DFT results

| crystal | symmetry | case | theory | result |
|---|---|---|---|---|
| Ga6TeSe5 | Cm | - | SevenNet-l3i5+D3(BJ) (machine-learned potential) | lowest zone-center optical phonon frequency (negative if imaginary) 43.63 cm^-1 |
| Ge1 Sb4 Sn1 Te8 | Cm | sheet, 1-layer | PBE+D3(BJ) | ⟨d_NN⟩ 2.970 angstrom; z_max − z_min of the atomic positions 11.24 angstrom; lattice constant a 4.243 angstrom; b-axis lattice constant 7.355 angstrom |